Calculated properties

At the hybrid DFT (HSE06) level, Se vacancy in CdZn4Se4S in Imm2 (site 4d at 0 0.3 0.27) (remark: further charges may be stable) shows a (0/+2) thermodynamic transition level above the valence band edge of 1.54 eV and a (0/+2) thermodynamic transition level below the conduction band edge of 0.76 eV.
According to DFT (r2SCAN), carbon incorporated on the lanthanum sublattice (C(La)) in A-La₂O₃ (remark: C_La(-3) can rearrange into a lower defect; C_La can rearrange into a lower defect; the host may rearrange around C_La(-4); the host may rearrange around C_La(-3)) has a (-4/-3) thermodynamic transition level above the valence band edge of 3.30 eV.
At the hybrid DFT (HSE06) level, Te vacancy in ZnBeTe2 in Pmn21 (site 2a at 0 0.1 0.38) (remark: further charges may be stable) shows a (0/+2) thermodynamic transition level above the valence band edge of 0.50 eV, a (0/+2) thermodynamic transition level below the conduction band edge of 2.07 eV, a (-2/0) thermodynamic transition level above the valence band edge of 1.71 eV and a (-2/0) thermodynamic transition level below the conduction band edge of 0.86 eV.
According to hybrid DFT (HSE06), the silicon-vacancy pair (Si(Hf)–v(Hf)) in hafnon (HfSiO₄) has a (-1/0) thermodynamic transition level above the valence band edge of 1.24 eV, a (-1/0) thermodynamic transition level below the conduction band edge of 6.00 eV, a (-2/-1) thermodynamic transition level above the valence band edge of 1.48 eV and a (-2/-1) thermodynamic transition level below the conduction band edge of 5.76 eV.
According to r2SCAN with HSE06 band edges, nitrogen incorporated on the oxygen sublattice (N(O)) in CaZrGeO₅ in P1̄, #2 (2i site at (0.31, 0.89, 0.63)) (remark: further charges may be stable) has a (-1/0) thermodynamic transition level above the valence band edge of 2.31 eV and a (-1/0) thermodynamic transition level below the conduction band edge of 3.35 eV.
At the hybrid DFT (HSE06) level, carbon incorporated on the oxygen sublattice (C(O)) in Si₅O(PO₄)₆ in R3̄, #148 (18f lattice site located at 0.08, 0.87, 0.14) shows a (0/+2) thermodynamic transition level above the valence band edge of 2.78 eV, a (0/+2) thermodynamic transition level below the conduction band edge of 5.06 eV, a (-1/0) thermodynamic transition level above the valence band edge of 4.53 eV, a (-1/0) thermodynamic transition level below the conduction band edge of 3.31 eV, a (-2/-1) thermodynamic transition level above the valence band edge of 4.59 eV and a (-2/-1) thermodynamic transition level below the conduction band edge of 3.25 eV.
At the DD-RSH-CAM level, S vacancy in Zn3SeS2 in Cc (site 4a at 0.39 0.25 0.63) shows a (0/+2) thermodynamic transition level above the valence band edge of 1.88 eV, a (0/+2) thermodynamic transition level below the conduction band edge of 1.77 eV, a (-1/0) thermodynamic transition level above the valence band edge of 3.02 eV, a (-1/0) thermodynamic transition level below the conduction band edge of 0.63 eV, a (-2/-1) thermodynamic transition level above the valence band edge of 3.23 eV and a (-2/-1) thermodynamic transition level below the conduction band edge of 0.42 eV.
According to r2SCAN with HSE06 band edges, interstitial Y in alpha-YSF in P4/nmm (remark: further charges may be stable) has a (+2/+3) thermodynamic transition level above the valence band edge of 2.07 eV, a (+2/+3) thermodynamic transition level below the conduction band edge of 0.21 eV, a (+1/+2) thermodynamic transition level above the valence band edge of 2.19 eV, a (+1/+2) thermodynamic transition level below the conduction band edge of 0.09 eV, a (0/+1) thermodynamic transition level above the valence band edge of 2.26 eV and a (0/+1) thermodynamic transition level below the conduction band edge of 0.02 eV.
At the r2SCAN with HSE06 band edges level, magnesium incorporated on the bismuth sublattice (Mg(Bi)) in Bi₁₀O₁₂(SeO₄)₃ in C2, #5 (multiplicity 4, Wyckoff letter c, fractional position 0.24, 0.5, 0.82) (remark: further charges may be stable) shows a (+1/+2) thermodynamic transition level above the valence band edge of 1.13 eV, a (+1/+2) thermodynamic transition level below the conduction band edge of 2.77 eV, a (-1/+1) thermodynamic transition level above the valence band edge of 1.17 eV and a (-1/+1) thermodynamic transition level below the conduction band edge of 2.74 eV.
At the hybrid DFT (HSE06) level, a nitrogen-on-silicon antisite (N(Si)) in β-Si₃N₄ shows a (0/+1) thermodynamic transition level above the valence band edge of 1.17 eV, a (0/+1) thermodynamic transition level below the conduction band edge of 4.60 eV, a (-1/0) thermodynamic transition level above the valence band edge of 2.35 eV, a (-1/0) thermodynamic transition level below the conduction band edge of 3.42 eV, a (-2/-1) thermodynamic transition level above the valence band edge of 3.02 eV and a (-2/-1) thermodynamic transition level below the conduction band edge of 2.75 eV.
According to hybrid DFT (HSE06), fluorine incorporated on the oxygen sublattice (F(O)) in La₄Bi₂O₉ in P1, #1 (1a site at (0.17, 0.6, 0.58)) has a (-1/+1) thermodynamic transition level above the valence band edge of 2.55 eV and a (-1/+1) thermodynamic transition level below the conduction band edge of 1.06 eV.
At the DD-RSH-CAM level, an aluminum-on-tellurium antisite (Al(Te)) in CaAl₂Te₄ in P4/nbm, #125 (remark: further charges may be stable) shows a (-2/-1) thermodynamic transition level above the valence band edge of 2.04 eV and a (-2/-1) thermodynamic transition level below the conduction band edge of 0.16 eV.
According to hybrid DFT (HSE06), an yttrium-on-magnesium antisite (Y(Mg)) in YMgAlSe₄ in Imma, #74 has a (0/+1) thermodynamic transition level above the valence band edge of 1.37 eV and a (0/+1) thermodynamic transition level below the conduction band edge of 0.02 eV.
At the DFT (r2SCAN) level, the carbon-fluorine pair (C(O)–Fᵢ) in low quartz (SiO₂) (remark: C_O–F_i(+3) can rearrange into a lower defect; C_O–F_i(+3) may not be converged; C_O–F_i can rearrange into a lower defect; the host may rearrange around C_O–F_i(+3)) shows a (+1/+3) thermodynamic transition level above the valence band edge of 0.25 eV.
At the r2SCAN with HSE06 band edges level, interstitial chromium (Crᵢ) in diamond cubic Si in Fd3̄m, #227 shows a (0/+1) thermodynamic transition level above the valence band edge of 1.01 eV and a (0/+1) thermodynamic transition level below the conduction band edge of 0.13 eV. In the lab, Si (Fd-3m) shows a defect level above the valence band of 0.95 eV (for Cr, donor (0/+), interstitial) and a defect level below the conduction band of 0.22 eV (for Cr, donor, 0/+, interstitial).
According to hybrid DFT (HSE06), interstitial hydrogen (Hᵢ) in chalcopyrite ZnSnP₂ has a (-1/+1) thermodynamic transition level above the valence band edge of 1.20 eV and a (-1/+1) thermodynamic transition level below the conduction band edge of 0.47 eV.